Computed values

compound & system & functional & remark & segregation energy E_seg, referenced to the lowest-energy site in bulk Ru (negative means segregation is favorable) [eV] \\
\hline
S interstitial at the asymmetric 70° (10 -6 -4 1)/(8 -6 -2 -9) grain boundary in hcp Ru & site ranked 69 of 76 from the most stable by a learned potential, 0.99 solute atoms per nm² & r²SCAN & not checked against measurements & 0.04 \\